{"formula": "silicon", "sg": "Fd-3m", "case": "As on Si's site at the 90° Shockley partial, Burgers vector 1/6⟨112⟩, line along ⟨110⟩, glide plane (111), core structure: glide set, with the double-period reconstruction, one defect per 15.4 Å of line", "xc": "r2SCAN", "remark": "this method missed its lab check", "segregation energy to the dislocation with EF at VBM + 0.07 eV, sign chosen so that positive means attraction [eV]": 0.15, "segregation energy to the dislocation with EF at VBM + 0.59 eV, sign chosen so that positive means attraction [eV]": 0.15}